{"compound": "HfO2(-111) (monoclinic, clean surface)", "system": "surface Hf atom (bonded to 6 O, and to N of the adsorbate; 1.1 Å below the adsorbate-free surface's top heavy atom) beside intact adsorbed NH3, θ = 0.76 nm⁻²", "method": "PBEsol ΔSCF on r2SCAN+rVV10 geometries", "remark": "its lab check passed, but had no case like this; less sure for a transition metal in a compound", "Hf 4f7/2 binding energy shift relative to the substrate peak [eV]": 0.23}